DFT results

Compound	Case	Method	Remark	Result
aluminum nitride	nitrogen-site selenium, net charge 0, electron spin 1/2, roughly Cs local symmetry	PBEsol on HSE06 geometries	-	total net spin on aluminum atoms 0.62 electrons; total net spin on nitrogen atoms 0.38 electrons; total net spin on selenium atoms 0.00 electrons
theta-aluminum oxide	magnesium–vacancy defect pair (Mg_{Al}–V_{O}), 0 charge state, total spin 1/2, 3-coordinate O site (average O–Al distance 1.83 Å) and 6-coordinate Al site (average Al–O distance 1.93 Å), approximate point group C1	DD-PBE0 on HSE06 geometries	this charge is never the stable one	total net spin on aluminum atoms 0.60 electrons; total net spin on magnesium atoms 0.11 electrons; total net spin on oxygen atoms 0.29 electrons